First-principles data

The reaction F* + BF2* → BF3 (ligand's removal by a reducing agent's fragment; following BF3 → BF2* + F*; the grafted B is bonded to three Ta of the surface) on clean Ta(110) (1.23 nm² supercell) was studied in rev-vdW-DF2//r²SCAN+rVV10 (remark: not checked against measurements; a higher saddle may lie on the way), where its overall activation energy, largest rise from any state to a later one, with desorption included equals 1.31 eV.
Ga on Al's site next to Zn on Al's site in alpha-Al2O3 [R-3c] (charge +1, spin 1, about C1 symmetry, nucleus: O with 3 Al at 1.89 to 1.96 Å and 1 Zn at 2.07 Å, 2.63 Å from the atom with the most spin) was studied in HSE06 (remark: HSE06, which gave the structure, may spread the hole too far), where its ¹⁷O Fermi contact term equals -16.1 MHz, its electron–nuclear dipolar coupling constant T for ¹⁷O (A∥ = A_iso + 2T) equals -23.7 MHz, its e²qQ/h for ¹⁷O equals -5.22 MHz, its η equals 0.45, its atomic spin population (Voronoi partitioning) equals 0.295 electrons and its spin-up minus spin-down s occupation in the atom's PAW sphere equals 0.006 electrons.
Within PBEsol, the band of the twist of CH2 bonded to C and N (mixed with the wag of CH2 bonded to C and N; the higher in wavenumber of 2 such; one mode per cell) at the reacting site before the step O-H* + O-SiH2(NEt2)* → (O)2SiH2* + HNEt2 (earlier: SiH2(NEt2)2 binds at O-H and loses NEt2 as HNEt2) on amorphous InGaZnO4 surface with 6.9 OH groups per nm² (1.2 nm² surface cell) (remark: not checked against measurements; one small patch, and a learned potential made the glass) is found to have an IIR per cell (E ⊥ surface) of 0.0 km/mol.
An O atom (bonded to 3 Ga; to 2 Ga and 1 Zn without the defect; 3.12 Å from the defect) at an O vacancy (charge +2; the missing O was bonded to 2 Ga and 1 Zn; nearest metals Ga at 2.3 Å, Ga at 2.5 Å, Ga at 2.6 Å, Zn at 3.1 Å and Ga at 3.4 Å) in amorphous oxide of Ga and Zn in the atomic ratio 2:1 was studied in r2SCAN (remark: not checked against measurements; a learned potential made the glass; without the cell's charged background, about 0.2 eV higher per unit of positive charge; with the core hole its sign may differ), where its initial-state O 1s core-level shift (CLS) from the mean O binding energy in the defect-free film equals -0.18 eV and its initial-state ΔBE(O 1s) vs. the same atom without the defect equals 0.11 eV.
diffusion of the pair of substitutional Sb and a vacancy on Si sites in bulk C11b WSi2 was studied in PBEsol (remark: not checked against measurements), where its migration energy barrier equals 1.06 eV.
Within DD-r²SCAN, Sc on Al's site next to Zr on Al's site in wurtzite AlN [P63mc] (in its lowest form at each charge) (remark: not checked against measurements) is found to have a lowest principal value of the defect elastic dipole, q = -1, Fermi energy at the valence-band maximum (expansion positive) of 7.2 eV, a P2 (principal elastic dipole components ordered P1 ≤ P2 ≤ P3, positive = expansive), q = -1, EF = E_VBM of 34.6 eV and a P_max(q = -1, EF = E_VBM), largest eigenvalue of the elastic dipole tensor (positive = expansion) of 34.7 eV.
Within B3LYP-D4/C-PCM, the third transition state in the aqueous cleavage of the Si-O bond of Si(OH)3-OB(OH)3⁻ (a cluster model of borosilicate glass) by H2F3⁻ (3 further explicit waters, etchant at 1 mol/L, associative path; at this point: Si-O breaks) (remark: continuum solvation is poor at so high a charge) is found to have a Si–O_LG distance (LG: leaving group) of 2.255 Å and a modulus of the imaginary frequency ωi of 128 cm⁻¹.
Within rev-vdW-DF2, the band of the O-H stretch of hydrogen-bonded OH bonded to two Hf (one mode per cell) at the reacting site before the step O-H* + O-Hf(OH)3* → (O)2Hf(OH)2* + H2O (earlier: HfCl4 binds at O-H and loses Cl as HCl, then H2O replaces the grafted group's Cl with OH, releasing HCl (three times)) on hydroxylated monoclinic HfO2(-111) with terminal and bridging OH densities of 2.3 and 2.3 nm⁻² respectively (1.3 nm² surface cell) is found to have an average bond length for the stretching mode of 1.016 Å.